Computed values

optB88-vdW//r2SCAN+rVV10 predicts that the reaction O-H* + BuCCH → O-(BuCCH·H)* (BuCCH = 1-hexyne) on methylated amorphous SiO₂ as a model for SiOCH, with 2.8 Si–CH₃ nm⁻² and 1.4 OH nm⁻² (surface cell area 1.45 nm²) (remark: r2SCAN+rVV10 missed its lab check on barriers; one patch of a glass that a learned potential made; the slab may have a lower form) has an activation barrier from the adsorbed state of 1.93 eV and an E_TS relative to the separated reactants of 0.95 eV.